Simulation summary

According to RPBE//rev-vdW-DF2, CH4* → CH3* + H* on Ru(0001) at a CH3 precoverage of 6.9 nm⁻² (1.02 nm² of surface per periodic cell) has a reverse activation barrier from the separately adsorbed products of 0.49 eV, an energy of the transition state relative to the gas-phase reactant of 1.36 eV and an energy of the transition state less that on the clean surface, both relative to the gas of 0.29 eV. At the RPBE//rev-vdW-DF2 level, the surface reaction MoCl2_ads → MoCl_ads + Cl_ads on Mo(110) with 5.3 × 10¹⁴ cm⁻² of preadsorbed C (1.12 nm² of surface per periodic cell) (remark: the surface itself rearranges; the layer rearranges into a higher form than its reference, and a lower one may exist; the layer has a lower arrangement that the search missed) shows a reverse activation barrier from the separately adsorbed products of 1.07 eV. According to RPBE//rev-vdW-DF2, the reaction Ir(acac)3* → Ir(CH3C(O)CC(CH3)O)(acac)2* + H* on Ir(111) precovered with 15.5 Si per nm² (1.61 nm² cell, acac: acetylacetonate) (remark: an adsorbed state may be short-lived) has a reverse activation barrier from the separately adsorbed products of 1.44 eV. According to optB88-vdW//rev-vdW-DF2, the reaction CO* → C* + O* on Rh(111) precovered with 4.0 CHC per nm² (1.01 nm² cell) (remark: the same calculation in rev-vdW-DF2 missed its lab check on clean surfaces' barriers; the surface itself rearranges; the layer rearranges into a lower form than its reference; the barrier may be too high, as the path starts above the reactants' lowest state; the layer rearranges into a higher form than its reference, and a lower one may exist) has a reverse activation barrier from the separately adsorbed products of 1.85 eV. At the RPBE//rev-vdW-DF2 level, the reaction HCl* → Cl* + H* on Si-terminated tetragonal MoSi2(112) precovered with 9.7 N per nm² (1.24 nm² cell) (remark: the surface itself rearranges; the layer rearranges into a lower form than its reference; the layer has a lower arrangement that the search missed; the barrier may be too high, as the path starts above the reactants' lowest state; may include a further rebuilding of the surface) shows a reverse activation barrier from the separately adsorbed products of 2.61 eV. At the rev-vdW-DF2 level, the reaction Ti(N(CH3)2)4* → Ti(N(CH3)2)3* + N(CH3)2* on Si-terminated C54-TiSi2(111) precovered with 8.8 Si per nm² (1.82 nm² of surface per periodic cell) (remark: this method missed its lab check on clean surfaces' barriers; the surface itself rearranges; the barrier may be far too high, as the path may not begin at the reactant's lowest pose; the search may have missed a lower arrangement of the layer; DFT didn't follow the whole path) shows a reverse activation barrier from the separately adsorbed products of 1.50 eV. According to RPBE//rev-vdW-DF2, the reaction Ni(CH2CHCH2)(Cp)* → Ni(CH2CHCH2)* + (Cp)* on Al/Ni-terminated NiAl(110) precovered with 12.8 Al per nm² (0.94 nm² cell) (remark: the surface itself rearranges; DFT didn't follow the whole path) has a reverse activation barrier from the separately adsorbed products of 2.89 eV. According to rev-vdW-DF2, the reaction CH3* → CH2* + H* on Al-terminated RuAl(100) precovered with 5.6 CH3 per nm² (1.07 nm² cell) (remark: this method missed its lab check on clean surfaces' barriers) has a reverse activation barrier from the separately adsorbed products of 0.99 eV and an energy of the transition state less that on the clean surface, both relative to the gas of 0.12 eV. According to RPBE//rev-vdW-DF2, the reaction Al(CH3)2Cl* → Al(CH3)2* + Cl* on Al-terminated θ-CuAl2(001) precovered with 21.9 Cu per nm² (1.46 nm² cell) (remark: the surface itself rearranges; the layer rearranges into a lower form than its reference; an adsorbed state may be short-lived; the layer has a lower arrangement that the search missed; the barrier may be too high, as the path starts above the reactants' lowest state; counts from the reactant's rearranged layer; the top may be too high, as its layer is in a higher form than the reactant's; the layer is metastable) has a reverse activation barrier from the separately adsorbed products of 1.30 eV.